{"formula": "dimolybdenum carbide (Mo₂C)", "sg": "I4/mcm, No. 140", "xc": "r2SCAN", "volume per atom [Å3/atom]": 12}
{"formula": "NaInSnO₄", "sg": "Pmc2₁, No. 26", "xc": "r2SCAN+rVV10", "volume per atom [Å3/atom]": 12}
{"formula": "delafossite CuFeO2", "sg": "R-3m", "xc": "r2SCAN+U with the gap of HSE06, with independent particles", "extinction coefficient k of the film at 365 nm": 0.78, "Re(ñ) of the film at 365 nm": 2.79}
{"formula": "CsGdSiS₄", "sg": "P2₁2₁2₁, No. 19", "case": "(001) facet", "xc": "r2SCAN", "γ_surf [J m-2]": 0.2}
{"formula": "KSr₆", "sg": "R3̄, No. 148", "xc": "r2SCAN", "remark": "the magnetic order is undecided", "maximum local moment m_max [Bohr magnetons]": 0.04, "magnetization [T]": 0.01, "magnitude of the spin polarisation P at the Fermi energy [%]": 20}
{"formula": "Pr₂Pd₃Ge₅", "sg": "Ibam, No. 72", "xc": "r2SCAN", "remark": "4f moments left out", "net magnetization [μ_B/atom]": 0.0}
{"formula": "barium hexatitanate (BaTi₆O₁₃)", "sg": "P1̄, No. 2", "xc": "r2SCANh", "ε_inf": 5.24, "lowest optical phonon frequency at Γ [cm⁻¹]": 77, "wavenumber of the highest vibrational mode at the Brillouin zone center with TO–LO splitting [cm⁻¹]": 883}
{"formula": "beta-InSe", "sg": "P63/mmc", "xc": "TASK", "TASK-calculated energy separation between the lowest direct gap and the fundamental gap [eV]": 0.00}
{"formula": "Na₂Ni₃O₅", "sg": "P1̄, No. 2", "xc": "Boltzmann equation in r2SCAN+U", "remark": "without scattering by spins", "κ_L,max/κ_L,min at 300 K from the r²SCAN+U phonon BTE": 1.63, "lattice thermal conductivity along the least conductive direction at 300 K (BTE, r2SCAN+U) [W m⁻¹ K⁻¹]": 7.21, "orientation-averaged phonon thermal conductivity at T = 300 K from r²SCAN+U Boltzmann transport calculations [W m⁻¹ K⁻¹]": 9.40, "κ_l,avg at T = 300 K and grain size d = 20 nm from r²SCAN+U [W m⁻¹ K⁻¹]": 4.03}
{"formula": "RuSn", "sg": "P2₁3, No. 198", "xc": "r2SCAN", "G-modulus [GPa]": 82, "elastic modulus [GPa]": 211}
{"formula": "Ba₂GeAs₂", "sg": "P2₁/c, No. 14", "xc": "r2SCAN+rVV10", "r2SCAN Boltzmann-transport lattice thermal conductivity κ_l along the best-conducting direction at 300 K [W m⁻¹ K⁻¹]": 1.87}
{"formula": "Ti5Ni3", "sg": "Cmcm", "xc": "r2SCAN", "remark": "the magnetic order is undecided", "maximum local moment m_max [Bohr magnetons]": 0.40, "magnetization [T]": 0.00, "magnitude of the spin polarisation P at the Fermi energy [%]": 0.00, "E(lowest non-FM order) − E(FM) [meV per magnetic atom]": -3}